the reaction AlH3F* → AlH2F* + H* on Al/Ru-terminated RuAl(110)
functional: rev-vdW-DF2
remark: the barrier may be too low, as DFT didn't follow the whole path
transition-state Al–H bond length for the bond being broken: 2.48 Å
transition-state imaginary-mode wavenumber with immobile slab atoms, sign dropped: 413 cm^-1
Bader charge on the adsorbate in the transition state (net): -0.17 e
ZPE difference between transition state and initial state: -0.05 eV

the reaction AlH(CH3)2* → Al(CH3)2* + H* on Al-terminated Al3Ti(110) precovered with 8.6 Br per nm², 1.4 nm² cell
functional: rev-vdW-DF2
remark: the layer has a lower arrangement that the search missed; the surface itself rearranges; counts from the reactant's rearranged layer; may include a further rebuilding of the surface; a lower path, on which other bonds change too, may exist
transition-state Al–H bond length for the bond being broken: 2.43 Å
transition-state imaginary-mode wavenumber with immobile slab atoms, sign dropped: 102 cm^-1
Bader charge on the adsorbate in the transition state (net): -0.04 e
ZPE difference between transition state and initial state: -0.04 eV